Within HSE06, a neutral Sb monovacancy (V_Sb) in Y5Ir2Sb (Fmmm) (32-atom host supercell, chemical potentials taken from the elemental phases) (remark: doubtful: it includes the strain energy of another functional's geometry) is found to have a formation enthalpy of 3.29 eV. The neutral Sc self-interstitial (Sc_i) in Sc3Cu6Ga5 (C2/m) (28-atom host supercell, chemical potentials taken from the elemental phases) was studied in r2SCAN, where its formation enthalpy equals 1.02 eV. A neutral O monovacancy (V_O) (site 3 of 5) in Lu2AlNbO7 (Cm) (33-atom host supercell, chemical potentials taken from the elemental phases) was studied in r²SCAN+D3(BJ), where its formation enthalpy equals 6.45 eV. A neutral Ga-on-Se antisite defect (Ga_Se) in a sheet of GaSe (Ga-rich limit, 36-atom supercell) was studied in r2SCAN, where its formation enthalpy equals 1.95 eV. Within r²SCAN+rVV10, a neutral O monovacancy (V_O) (site 4 of 6) in RbMnO2 (P-1) (24-atom host supercell, chemical potentials taken from the elemental phases) (remark: not the ground state; doubtful: the run may have ended in a false, metastable or unconverged electronic or spin state) is found to have a formation enthalpy of 4.56 eV. Within r²SCAN+D4, a neutral Rb vacancy in RbCaCl3 (R3c) (30-atom cell, from the pure elements) is found to have a formation enthalpy of 6.08 eV. Within HSE06, a neutral Cs monovacancy (V_Cs) in CsGdS2 (P6_3/mmc) (32-atom host supercell, chemical potentials taken from the elemental phases) (remark: doubtful: it includes the strain energy of another functional's geometry) is found to have a formation enthalpy of 3.51 eV. Within MACE-MPA-0 (machine-learned potential), a neutral Si monovacancy (V_Si) in AuCu4Si (C2/m) (24-atom host supercell, chemical potentials taken from the elemental phases) is found to have a formation enthalpy of 0.60 eV. A neutral Mo monovacancy (V_Mo) (14-fold site) in TaMo (P4/nmm) (Ta-rich limit, 32-atom supercell) was studied in r2SCAN, where its formation enthalpy equals 3.73 eV. Within r2SCAN, a neutral Si monovacancy (V_Si) (8-fold site) in CaZn4Si3 (P4/mmm) (32-atom host supercell, chemical potentials taken from the elemental phases) is found to have a formation enthalpy of 0.18 eV. Within r2SCAN, a neutral Pd vacancy (site 4 of 4) in Pd9AuSn2 (P4/mmm) (24-atom cell, from the pure elements) is found to have a formation enthalpy of 0.97 eV. A neutral Au-on-Fe antisite defect (Au_Fe) in Sc2FeAu (P4/mmm) (32-atom host supercell, chemical potentials taken from the elemental phases) was studied in r2SCAN, where its formation enthalpy equals -1.41 eV. The neutral Pt self-interstitial (Pt_i) in PtAu2 (I4/mmm) (Au-rich limit, 27-atom supercell) was studied in HSE06 (remark: doubtful: it includes the strain energy of another functional's geometry), where its formation enthalpy equals 6.04 eV. Within PET-OMAD-S (machine-learned potential), a neutral Al-on-Mo antisite defect (Al_Mo) (next to 9 Al and 3 Pt) in Mo2PtAl9 (R3) (48-atom host supercell, chemical potentials taken from the elemental phases) is found to have a formation enthalpy of -0.68 eV. A neutral In vacancy (site 3 of 5) in In5GaP2Sb4 (Cm) (24-atom cell, from the pure elements) was studied in HSE06 (remark: doubtful: it includes the strain energy of another functional's geometry), where its formation enthalpy equals 3.25 eV. A neutral Co-on-Pd antisite defect (Co_Pd) in Sc4Rh2CoPd (R-3m) (32-atom host supercell, chemical potentials taken from the elemental phases) was studied in r2SCAN (remark: doubtful: the cells may be in different spin or electronic states, so their differences needn't come from the stated change), where its formation enthalpy equals 0.21 eV. A neutral Zr monovacancy (V_Zr) in ZrNi5Al4 (P4/mmm) (40-atom host supercell, chemical potentials taken from the elemental phases) was studied in TM (remark: doubtful: it includes the strain energy of another functional's geometry), where its formation enthalpy equals 2.81 eV. Within PET-OMat-S (machine-learned potential), a neutral Ni monovacancy (V_Ni) (site 3 of 5) in TaNi14Ga (P4/mmm) (32-atom host supercell, chemical potentials taken from the elemental phases) is found to have a formation enthalpy of 1.82 eV. Within SOGGA, a neutral In monovacancy (V_In) in La3RhPt2In3 (P31m) (27-atom host supercell, chemical potentials taken from the elemental phases) (remark: doubtful: it includes the strain energy of another functional's geometry) is found to have a formation enthalpy of 2.33 eV. A neutral Sr monovacancy (V_Sr) in SrGa2O4 (I-42d) (28-atom host supercell, chemical potentials taken from the elemental phases) was studied in LDA (remark: doubtful: it includes the strain energy of another functional's geometry), where its formation enthalpy equals 9.66 eV. Within r2SCAN, a neutral C interstitial defect (C_i) in Pd9AgSn2 (P4/mmm) (24-atom host supercell, chemical potentials taken from the elemental phases) is found to have a formation enthalpy of 1.37 eV. A neutral Au monovacancy (V_Au) in Pd9Au2Ag (P4/mmm) (24-atom host supercell, chemical potentials taken from the elemental phases) was studied in r2SCAN, where its formation enthalpy equals 1.58 eV. Within PET-OMat-S (machine-learned potential), a neutral Ir-on-Mo antisite defect (Ir_Mo) in TaMoIr2Co4 (Amm2) (32-atom host supercell, chemical potentials taken from the elemental phases) is found to have a formation enthalpy of 0.98 eV. A neutral Nb-on-In antisite defect (Nb_In) in NbV4In (F-43m) (24-atom host supercell, chemical potentials taken from the elemental phases) was studied in r2SCAN, where its formation enthalpy equals -0.57 eV. A neutral Se vacancy (site 3 of 5) in HfZr4Se10 (C2/m) (30-atom cell, from the pure elements) was studied in r²SCAN+D3(BJ), where its formation enthalpy equals 3.57 eV. Within r2SCAN, a neutral Al monovacancy (V_Al) in W5AlN6 (P3m1) (48-atom host supercell, chemical potentials taken from the elemental phases) is found to have a formation enthalpy of 4.72 eV. A neutral Ti-on-Ga antisite defect (Ti_Ga) (site 3 of 4) in Sc2TiGa9 (P4/mmm) (24-atom host supercell, chemical potentials taken from the elemental phases) was studied in HSE06 (remark: doubtful: it includes the strain energy of another functional's geometry), where its formation enthalpy equals 0.39 eV. Within PBEsol, a neutral N monovacancy (V_N) (next to 4 Sc and 2 Zr) in ZrSc3N4 (Pm-3m) (32-atom host supercell, chemical potentials taken from the elemental phases) is found to have a formation enthalpy of 4.14 eV. Within PBEsol, a neutral Cd vacancy in Cs2Cd2SPo2 (C2/m) (28-atom cell, from the pure elements) is found to have a formation enthalpy of 2.41 eV. A neutral Y monovacancy (V_Y) (site 1 of 2) in Y2InAlN4 (Pm) (32-atom host supercell, chemical potentials taken from the elemental phases) was studied in PBEsol, where its formation enthalpy equals 9.79 eV. Within PBEsol, a neutral W monovacancy (V_W) in TaWSi (Pnma) (24-atom host supercell, chemical potentials taken from the elemental phases) is found to have a formation enthalpy of 0.99 eV. A neutral S monovacancy (V_S) (4-fold site) in Sc3S4 (I4/mmm) (Sc-rich limit, 35-atom supercell) was studied in r2SCAN, where its formation enthalpy equals 0.72 eV.